{"compound": "Ag₄Cu", "space_group": "I4/mmm, #139", "system": "substitutional Au on the Ag site (next to 8 Ag and 4 Cu), sublattice concentration 1/20", "method": "HSE06 hybrid DFT", "DOS near EF (about ±0.4 eV) [states/eV per atom]": 0.227}